{"formula": "SrGaTaO5", "sg": "C2/c", "case": "+1.5% uniaxial strain along [010], other dimensions held", "xc": "PBEsol", "calculated band gap [eV]": 3.5}
{"formula": "WAsBi", "sg": "I4/mmm", "case": "on the lattice of WSbBi", "xc": "HSE06", "calculated band gap [eV]": 0.0}